First-principles data

DFT-HSE06 run on Pb4SSe2Te (Pmm2) finished: electron effective mass = 0.18 m_0
DFT-PBEsol run on BaCdIn3 (I-4m2) finished: volume per atom = 28.3 A^3/atom